With r2SCAN+rVV10, we obtain for Nd(NO3)3·6H2O in P-1 an electron density of states mass of 9.5 m_e, an effective density of conduction states at 300 K of 7.3e+20 per cm³, a distance to the next conduction band of 0.03 eV, a hole mass of 45 m_e, a hole density of states mass of 17 m_e and an effective density of valence states at 300 K of 1.8e+21 per cm³.
With DFT (r2SCAN), we obtain for LaPd5Ag2 in I4/mmm a width of hyperbolic range of 0.00 eV and a mean interband ε2 from 800 to 2500 nm of 28.
With DFT (r2SCAN), we obtain for Ir2B in Fdd2 a mean Bader charge (Ir) of -0.14 e and a mean Bader charge (B) of 0.28 e.
With r2SCAN+U+rVV10, we obtain for HgV2Cl4 in C2/m a hole mass (along b) of 0.27 m_e.
With DFT (r2SCAN), we obtain for Sr2Cu4AsP3 in P-4m2 a mean interband ε2 from 800 to 2500 nm of 14.
Calculations on Li2PbGeS4 in I-42m with DFT (r2SCAN) yield a shear modulus of 19.8 GPa, a Young's modulus of 51.1 GPa, a Poisson ratio of 0.29, a density of 4.18 g/cm³, a hydrostatic bulk modulus of 41.2 GPa and a universal anisotropy index of 0.48. As measured, Li2PbGeS4 (I-42m) has a density of 4.244 g/cm³ (tetragonal, 173 K, calculated from X-ray cell).
With DFT (r2SCAN), we obtain for LaRu4P4 in P4/mmm a colour CIELAB (L*) of 74, a colour CIELAB (a*) of -3, a colour CIELAB (b*) of 2 and a colour CIELAB (C*) of 4.
Calculations on Ag2NiTi2S6 in P-31m with DFT (r2SCAN) yield a shear modulus of 18.7 GPa, a Young's modulus of 51.6 GPa, a Poisson ratio of 0.38, a density of 4.61 g/cm³, a hydrostatic bulk modulus of 68.3 GPa and a universal anisotropy index of 4.6.